DFT results

Compound, Symmetry, Theory, Young's modulus in HSE06 [GPa], Shear modulus [GPa], Bulk modulus in HSE06 [GPa]
NiMnAl₂O₆, R3, HSE06 hybrid DFT, 348, 138.3, 241